Calculated properties

| Crystal | Symmetry | Case | Method | Remark | Result |
|---|---|---|---|---|---|
| reaction [B(H₂PO₄)(OH)₂](aq) ⇌ [B(HPO₄)(OH)₂]⁻(aq) + H⁺(aq) | - | ligand, in any protonation state: phosphate | DLPNO-CCSD(T)/CBS//B3LYP-D4 plus ωB97M-V/SMD solvation with no outer waters and a literature proton hydration energy | the same calculation in ωB97M-V/SMD missed its lab check; the method's mean absolute error on like measurements is 4.4 log units | −log₁₀ Ka (T = 25 °C) -0.3 |
| one additional C atom incorporated in an amorphous W₂C matrix | - | in one cell, at the highest saddle of the easiest endless path, with nearby atoms W 1.91, W 1.92, W 2.10, W 2.40 Å away, without zero-point energy | DFT-r2SCAN | not checked against measurements; exchange with the host's own atoms wasn't searched, and may be easier; for H in metallic glasses such barriers are mostly above the measured ones; a learned potential made the glass | activation energy for permeation per atom, referenced to carbon in diamond 2.41 eV; Ea for diffusion 2.72 eV |
| HCl/H-covered δ-Ni₂Si(100) (b < a < c, Ni-terminated, 11.5 H/nm²) | - | 1.05 nm² cell | RPBE//rev-vdW-DF2 | the same calculation in rev-vdW-DF2 missed its lab check on clean surfaces; an adsorbed state may be short-lived | E_ads (negative if bound) 0.13 eV; adsorption energy relative to that on the clean surface (positive = destabilized) 0.25 eV |
| amorphous phase of In-Ga-Zn-O with 3:1:1 cation stoichiometry | - | Zn atom (with a share of the trapped electrons; neighbours O at 1.98, 2.02 and 2.06 Å; nearest metal In at 2.55 Å; 1.66 Å from the defect) at an O vacancy holding one H (charge -1; as H on metal; the missing O was bonded to 2 In and 2 Zn; nearest metals Zn at 1.7 Å, In at 1.9 Å, Zn at 2.2 Å, In at 2.4 Å and Zn at 3.3 Å) | DFT-r2SCAN | a learned potential made the glass; it may ionize in a larger cell; metals trap two of the electrons, and in HSE06 such forms are almost never as stable as charge +1 | increase in s-electron count within the atomic sphere relative to the same atom without the defect 0.05 |
| α-alumina | R-3c, No. 167 | Os replacing Al, charge +1, spin 1, about C1 symmetry, nucleus: O with 3 Al at 1.87 to 2.04 Å and 1 Os at 1.94 Å, 1.94 Å from the atom with the most spin | r²SCAN on HSE06 geometries | not fully relaxed; the sign means little, as η is near 1 | oxygen-17 quadrupole coupling constant (QCC) -3.17 MHz |
| bare rutile GeO2(110) | - | ordered monolayer of the phosphonic acid C18H39O3P (R-PO(OH)2 → RPO3H* + H*, R = octadecyl, H* on a surface anion), 3.74 molecules per nm², 2 per cell | optB88-vdW on rev-vdW-DF2 geometries | not checked against measurements; sensitive to the slab's thickness; protons moved, so the layer isn't quite the equation's product | reaction energy per molecule relative to the uncoated surface and gas-phase molecules (negative = favorable) -4.77 eV |
| 4H-SiC | P63mc | P on C's site next to vanadium (V, which isn't a vacancy) on Si's site, 4H polytype, charge 0, spin 1, on the quasi-cubic site of C and the quasi-cubic site of Si, about C3v symmetry, nucleus: C with 4 Si at 1.93 to 1.94 Å and 1 V at 2.47 Å, 2.47 Å from the atom with the most spin | r²SCAN on HSE06 geometries | - | spin-up minus spin-down electron count in the atom's Voronoi cell 0.029 electrons |
| amorphous Ga-Zn oxide (Ga:Zn = 1:2) | - | O atom (bonded to 1 Ga and 3 Zn; 2.99 Å from the defect) at an O vacancy holding two H (charge 0; as two H on metals; the missing O was bonded to 1 Ga and 3 Zn; nearest metals Ga at 1.7 Å, Zn at 2.2 Å, Zn at 2.4 Å, Zn at 2.5 Å and Zn at 3.3 Å) | HSE06 on r²SCAN geometries | such values missed their lab check; a learned potential made the glass; includes a lasting rearrangement of the glass | oxygen-17 quadrupolar coupling C_Q -3.81 MHz |
| reaction 2 MoCl5(g) + 10/3 NH3(g) → Mo2N(s) + 7/6 N2(g) + 10 HCl(g) | - | - | rev-vdW-DF2 | this method missed its lab check, putting depositions too far uphill | ΔE_elec of reaction 3.01 eV; reaction Gibbs energy at 200 °C with all gaseous species at partial pressures of 1 bar -1.48 eV; reaction Gibbs energy at 300 °C with all gaseous species at partial pressures of 1 bar -2.20 eV; reaction Gibbs energy at 400 °C with all gaseous species at partial pressures of 1 bar -2.93 eV |
| amorphous-phase In₂O₃ | - | H atom (neighbours In at 1.76 Å (which has 4 O); nearest O at 2.52 and 2.60 Å) at an O vacancy with one H 2.1 Å away (charge -1; as H on metal; the missing O was bonded to 3 In; the metals nearest to the vacant site are In at 1.6 Å, In at 1.8 Å, In at 2.1 Å, In at 3.6 Å and In at 3.8 Å) | LAK on r²SCAN geometries | such values missed their lab check, which had only other elements; a learned potential made the glass; it may ionize in a larger cell; metals trap two of the electrons, and in HSE06 such forms are almost never as stable as charge +1 | C_Q(²H) 0.052 MHz; EFG tensor asymmetry 0.16 |
| clean InP (110) facet | - | reaction InCH3(g) → InCH3* (adsorption of a growth species), 1.47 nm² cell | rev-vdW-DF2//r²SCAN+rVV10 | not checked against measurements | energy change on adsorption ΔE -1.67 eV |
| rock salt titanium nitride | Fm-3m, No. 225 | diffusion of Ti-site vanadium via Ti vacancies, path: the lowest for long-range travel | RPBE | not checked against measurements | migration energy 3.22 eV |